crystal	space group	case	method	result	experiment
TaPt5Be	P4/mmm	-	r2SCAN	density 18.72 g/cm^3; ΔE vs. competing phases -26 meV/atom; E_coh 6.44 eV per atom; N(E_F) 0.34 per eV per atom	-
EuB2O4	R-3	-	r2SCAN	density 4.58 g/cm^3; ΔE vs. competing phases 34 meV/atom; E_coh 6.55 eV per atom	EuB2O4 (Pbcn): density 4.61 g/cm³
tetragonal Ni₂CuZn₂Si (nickel copper zinc silicide)	P4/mmm	-	PBEsol	density 8.14 g/cm^3; ΔE vs. competing phases 30 meV/atom; N(E_F) 0.34 per eV per atom	-
tetragonal ordered Ta₀.₅Nb₀.₅Al	I4/mmm	-	r2SCAN	density 8.19 g/cm^3; ΔE vs. competing phases 75 meV/atom; E_coh 5.70 eV per atom; N(E_F) 0.39 per eV per atom	-
tetragonal Ti₂Ge (titanium germanide)	I4/mmm	-	r2SCAN	density 5.72 g/cm^3; ΔE vs. competing phases 24 meV/atom; E_coh 5.06 eV per atom; N(E_F) 0.68 per eV per atom	-
triclinic Mg₅W₂N₇ (magnesium tungsten nitride)	P1̄	spin-restricted	r2SCAN	density 6.88 g/cm^3; E_coh 5.10 eV per atom	-
rhombohedral Ra₃As₂O₈	R3̄m	-	r2SCAN	density 7.22 g/cm^3; ΔE vs. competing phases -182 meV/atom; E_coh 4.98 eV per atom	-
orthorhombic Nb₉Ba₄HO₁₆	Cmmm	-	r2SCAN	density 6.74 g/cm^3; ΔE vs. competing phases 51 meV/atom; E_coh 6.46 eV per atom; N(E_F) 0.25 per eV per atom	-
orthorhombic rubidium germanium chloride	Pna2₁	-	r2SCAN+rVV10	density 2.93 g/cm^3; ΔE vs. competing phases 20 meV/atom; E_coh 3.29 eV per atom	-
Ba3Cu3Sc4O12	I4/mcm	-	r2SCAN+U	density 5.44 g/cm^3; ΔE vs. competing phases -25 meV/atom	-
triclinic Sn₇Sr₈TeO₂₄	P1̄	-	r2SCANh	density 6.35 g/cm^3	-
MnZn15Ge16As24P8	P1	-	r2SCAN	density 5.03 g/cm^3; ΔE vs. competing phases 10 meV/atom; E_coh 3.10 eV per atom; N(E_F) 0.00 per eV per atom	-
tetragonal Ni₃Pt₅P₃ (nickel platinum phosphide)	I4₁md	-	r2SCAN	density 13.47 g/cm^3; ΔE vs. competing phases 63 meV/atom; E_coh 5.17 eV per atom; N(E_F) 0.47 per eV per atom	-
PtTe15O48	R-3	-	r2SCANh	density 6.57 g/cm^3; ΔE vs. competing phases 43 meV/atom	-
tetragonal intermetallic Ti₄Co₂Au₂Zn	I4/mmm	-	r2SCAN	density 9.37 g/cm^3; ΔE vs. competing phases 69 meV/atom; E_coh 4.41 eV per atom; N(E_F) 0.38 per eV per atom	-
cubic ordered CoGa₀.₅Al₀.₅	Fm3̄m	-	r2SCAN+rVV10	density 7.80 g/cm^3; ΔE vs. competing phases 2 meV/atom; E_coh 4.56 eV per atom; N(E_F) 0.21 per eV per atom	-